We ran DFT (LDA) on VTa2Si2 in P4/mbm and found that its magnetization M is 0.00 μB per atom. When Rb2O in R-3m is calculated with HSE06+D3, the magnetization M is 0.00 μB per atom.